- the gas-phase reaction MoOF4 + cyclo[NHSiH2NHSiH2] → Mo(cyclo[NSiH2NHSiH2])(OH)F4, second reactant: a molecular model of a silazane ring of two Si; surface modeled: silicon nitride: ωB97X-D3(BJ) first reactant's Hirshfeld charge on molybdenum 1.13 e
- gas-phase reaction between MoO2I2 and Si2H6 yielding the addition product MoO(SiH3O)(SiH3)I2: ωB97X-D3(BJ) first reactant's Hirshfeld charge on molybdenum 0.75 e, length of the Si-Si bond of the second reactant that undergoes reaction 2.33 Å, Mayer bond order for the Si-Si bond of the second reactant that undergoes reaction 0.95, Hirshfeld charge of the reacting Si atom in the second reactant 0.2 e